DFT results

| compound | symmetry | theory | S (n-type, 10²¹ cm⁻³, 600 K, 1/τ ∝ DOS) [uV/K] | p-type Seebeck coefficient S (p = 10²¹ cm⁻³, T = 600 K, τ⁻¹ ∝ DOS) [uV/K] |
|---|---|---|---|---|
| WO3 | P4/nmm | Boltzmann transport with scattering in proportion to the density of states (r2SCAN's bands fitted to HSE06's, with spin-orbit coupling) | -23 | 120 |